Calculated properties

Formula & Symmetry & System & Method & Lowest phonon frequency (over a small supercell's wavevectors without the translations, negative if imaginary, at 12.5% tensile strain) [THz] \\
\hline
RhSi & P2$_1$3 & B20 structure, tensile strain along [111] with all other stress components zero & r²SCAN & 1.68 \\